Computed values

1. GaIn2AsSb2 (I-4m2): DFT-r2SCAN (remark: without LO-TO splitting) highest zone-center phonon frequency 213 cm-1
2. Ag3CuNi (Cm): DFT-r2SCAN (remark: without LO-TO splitting) highest zone-center phonon frequency 197 cm-1
3. SnOsZr (P-62m): DFT-PBEsol (remark: without LO-TO splitting) highest zone-center phonon frequency 253 cm-1
4. Hg4CdMgTe6 (P3m1), (0001) biaxial strain, ε = +1.5%: GAM (remark: without LO-TO splitting) highest zone-center phonon frequency 236 cm-1